Simulation summary

formula	space group	system	method	remark	surface energy γ [J/m^2]
Sn3TeSe2	Pnma	(100) surface	r2SCAN+rVV10	-	0.3
LaAsS	Pnma	(100) surface	r2SCAN+D4	-	0.6
Si20BC18N	#25	(201)-oriented surface	r2SCAN	may be polar	3.8
ZnSi2Te	#160	(11-20)-oriented surface	r2SCAN+rVV10	-	0.9
cesium potassium antimonide	#225	(100)-oriented surface	r2SCAN+rVV10	-	0.4
Ca4Gd4Ti4Ta3NbO28	#10	(101)-oriented surface	r2SCAN	may be polar	1.4
CoNi3	#194	(0001)-oriented surface	r2SCAN	-	2.1
ordered W0.25Mo0.75Te2	#160	(01-18)-oriented surface	r2SCAN+rVV10	may be polar	0.6
Ac2InGe2	P4/mbm	(310) surface	PBEsol	-	0.9
AgIn3	Pm-3m	(310) surface	PBEsol	perhaps lowered by a distortion	0.4
Pb2FeOsO6	Imma	(011) surface	r2SCAN	-	0.6
Sc3Os4Sn	#229	(411)-oriented surface	r2SCAN	-	1.7
Sr3HfV2O9	#164	(10-12)-oriented surface	r2SCAN	-	1.3
thallium niobate	#227	(111)-oriented surface	r2SCAN	may be polar	0.9
CaCdS2	#156	(11-20)-oriented surface	r2SCAN	-	0.5
LiMg2AuAs2	#122	(110)-oriented surface	r2SCAN	-	0.6